Formula	Symmetry	Method	Result
Li₂MgSnS₄ (lithium magnesium tin sulfide)	I4̄	HSE12s	calculated smallest direct gap 3.771 eV
Bi₆SeTe₈	P3m1	DFT-LDA	calculated smallest direct gap 0.321 eV
chalcopyrite CuBSe₂	-	evGW0@PBEsol	calculated smallest direct gap 2.122 eV; median energy of the optical transitions 5.527 eV
C₁₄N₂H₆SeS	P1	r2SCAN+D3(BJ)	calculated smallest direct gap 1.755 eV